Simulation summary

When a surface Si atom (bonded to 4 N; 1.6 Å below the surface's top heavy atom; one of 9 alike) of clean β-Si3N4(0001) surface is calculated with r2SCAN+rVV10 (remark: the surface is metastable, as it has a lower form), the shortest Si-N bond distance is 1.68 Å and the d_max(Si–N) is 1.79 Å.